Calculated properties

The reaction [C5H14NSi]* + CoCp(CO)2 → C5H5* + [C5H14NSi]Co(CO)2* (CoCp(CO)2 = dicarbonyl(cyclopentadienyl)cobalt) at a full inhibitor layer of (dimethylamino)trimethylsilane (bound by SiMe3(NMe2) → SiC5H14N* + ½ H2; 1.9 per nm²) on bare Ru(0001) (1.57 nm² cell, gas at 10 Pa) was studied in transition-state theory on r2SCAN+rVV10 (remark: not checked against measurements; from a constrained structure, not a true saddle; with estimated vibrations), where its log10 of the first-order pre-exponential factor for reaction of the adsorbed species in s⁻¹ at 250 °C equals 11.6 and its log10 k_fwd (k_fwd in s⁻¹, adsorbed reactant) at 250 °C equals -12.0.